Simulation summary

The point defect B(i) in alpha-quartz SiO2 (μ_tot(q = +1) = 0 μB, μ_tot(q = 0) = 1 μB, q = +1 in a metastable atomic configuration) was studied in HSE06 (remark: one charge is never the lowest (negative U)), where its transition level above valence band (+1/0) equals 4.66 eV and its transition level below conduction band (+1/0) equals 3.16 eV.
Within DD-r2SCAN, Bi on Ga's site in zinc-blende GaAs [F-43m] (net spin 0 μB at charge +2 and 1 μB at charge +1) is found to have a transition level above valence band (+2/+1) of 0.26 eV and a transition level below conduction band (+2/+1) of 1.09 eV.
Within HSE06, a Bi dopant on an Al site in alpha-Al2O3 (net spin 1 μB at charge +1 and 0 μB at charge 0) is found to have a transition level above valence band (+1/0) of 2.78 eV and a transition level below conduction band (+1/0) of 5.34 eV.
Within DD-PBE0 on r2SCAN geometries, an extra indium atom in amorphous SiOₓ where x = 1.75 (average of the lowest-energy sites of the cells) (remark: not checked against measurements; the glass is a bond-switching model) is found to have a transition level above valence band (+1/0) of 5.16 eV.